Crystal & System & Functional & Remark & min E$_{seg}$ vs. substitutional solute in bulk Cu (E$_{seg}$ < 0: segregation favored) [eV] \\
\hline
Ni at the Σ3 (112)[1-10] symmetric tilt grain boundary in fcc Cu & one solute atom per 0.63 nm² & DFT (r2SCAN) & this method missed its lab check & -0.02 \\